| Formula | Method | Remark | Result |
|---|---|---|---|
| amorphous Si78Ge12Al10 oxide | r2SCAN+rVV10 | a learned potential made the glass | dens. 2.42 g/cm^3 |
| amorphous Si58Sr23Ta19 oxide | a learned potential | - | ρ_mass 3.901 g/cm^3; atomic number density 66.914 atoms/nm³; cation coordination number (average) 4.958 |
| glassy Ti$_{0.62}$Bi$_{0.17}$Te$_{0.21}$O$_x$ | r2SCAN+rVV10 | a learned potential made the glass | dens. 5.21 g/cm^3 |
| amorphous (SiO2)0.8(BaO)0.2 | r2SCAN+rVV10 | a learned potential made the glass | mass density ρm 3.007 g/cm^3; Young's modulus E 55.803 GPa; avg. CN of cations 4.564; mean bond distance 1.978 Å; ΔE_form -3.046 eV per atom |